Computed values

Ge2SiN4 [Imma, orthorhombic], +5.4% shear, axes [001] and [100]
functional: DFT (PBEsol)
energy difference ΔE with respect to the unstrained lattice: 21.98 meV atom⁻¹
stress in shear: 13.76 GPa

2H-GaP, uniaxially strained by -0.5% along [11-20]
functional: DFT (PBE)
energy difference ΔE with respect to the unstrained lattice: 0.210 meV atom⁻¹
σ (uniaxial, tension positive): -0.658 GPa

MnFeNi6 [P4/mmm, tetragonal], +2.4% biaxial (110) strain at constant perpendicular cell length
functional: PET-OMat-S (machine-learned potential)
energy difference ΔE with respect to the unstrained lattice: 16.33 meV atom⁻¹
mean biaxial stress (tension positive): 9.264 GPa

InAs, +2% strain along [111], no Poisson relaxation
functional: DFT (PBE)
energy difference ΔE with respect to the unstrained lattice: 3.373 meV atom⁻¹
σ (uniaxial, tension positive): 1.785 GPa